* Pt3Nb2S8 (P-3m1): PBEsol+DMFT largest long-lived d-shell local moment in the paramagnetic state 0.000 μB, max. d-shell μ<sub>inst</sub> 1.650 μB
* ordered Ca<sub>2</sub>Cu<sub>4</sub>Sn<sub>0.5</sub>Ge<sub>0.5</sub>As<sub>3</sub> (I-42m): r²SCAN volume per atom 17.9 Å³/atom